Computed values

Within HSE06, Sr2BiFeO6 (space group I4/m) is found to have a calculated direct band gap of 1.83 eV and a calculated band gap with SOC of 1.84 eV.

Ir2ZnIn2 (space group C2/c) was studied in r2SCAN, where its width of the hyperbolic region equals 0.00 eV and its average interband contribution to Im(ε) in the 800–2500 nm range equals 36.

Mo2Pd3 (space group I4/mmm) was studied in r2SCAN, where its V/N equals 15.0 Å^3/atom.

CsFeRuAs2 (space group I-4m2) was studied in r2SCAN, where its net magnetic moment μ equals 0.00 μB/atom.